DFT (PBEsol) run on Cs4ZnCd3As4 (I-42m) finished: atomic volume = 29.9 Å³ per atom
HSE06 hybrid DFT run on ScHfTaO6 (P42nm, no. 102) finished: atomic volume = 12.1 Å³ per atom
DFT (PBEsol) run on Sr3AsP (P3m1, no. 156) finished: atomic volume = 30.7 Å³ per atom
rVV10 run on Ca2HFBr2 (P-4m2, no. 115) finished: atomic volume = 20.0 Å³ per atom